Calculated properties

## Pca2₁ HfO2 with Sc on 6.25% and V on 6.25% of the cation sites, zero external stress, random alloy modelled by one Hf28Sc2V2O64 SQS
r²SCAN+rVV10 results
mean Born effective charge on Sc atoms: 4.10 e
mean Born effective charge on Hf atoms: 5.25 e
mean Born effective charge on V atoms: 5.76 e
mean Born effective charge on O atoms: -2.60 e

## adsorbed HCHO on Mo(110) with preadsorbed O at 10.7 atoms/nm², slab cell with a surface area of 1.12 nm²
optB88-vdW//rev-vdW-DF2 results
remark: the same calculation in rev-vdW-DF2 missed its lab check on clean surfaces; the layer has a lower arrangement that the search missed
E_ads (negative if bound): -1.93 eV